{"compound": "Hg2Zn2STe3", "space_group": "Pmmm", "method": "r2SCAN", "density ρ [g/cm³]": 7.997, "nearest-neighbor distance averaged over all atoms [Å]": 2.794, "a [Å]": 4.057, "b lattice parameter [Å]": 5.794, "unit cell dimension c [Å]": 8.364, "average Zn-site bond length (6 nearest neighbors) [Å]": 2.920}